| Compound | Symmetry | Case | Functional | Surface energy γ [J/m²] |
|---|---|---|---|---|
| (110)-oriented TiCo surface | Pm3̄m, no. 221 | 12.5 Å thick layer | MEAM (force field) | 2.76 |
| (110)-oriented RuCoNiAl surface | F4̄3m, no. 216 | 6.1 Å thick layer | PBEsol | 2.40 |